Simulation summary

[DFT-r2SCAN] CsAu2As (Pnma): crystallographic density Dx = 6.72 g/cc, ΔE vs. competing phases = 20 meV atom⁻¹, cohesion energy = 3.03 eV/atom
[r²SCAN+rVV10] BaPdF4 (I4/mcm): crystallographic density Dx = 5.20 g/cc, ΔE vs. competing phases = -2 meV atom⁻¹, cohesion energy = 4.54 eV/atom; vs experiment: density = 5.16 g/cm³ (KBrF4 type, X-ray)
[DFT-PBE] GaVWO7 (Pm): crystallographic density Dx = 2.22 g/cc, ΔE vs. competing phases = 69 meV atom⁻¹, cohesion energy = 5.91 eV/atom
[r²SCAN+rVV10] La3BiO4Cl4 (Amm2): crystallographic density Dx = 6.00 g/cc, cohesion energy = 5.73 eV/atom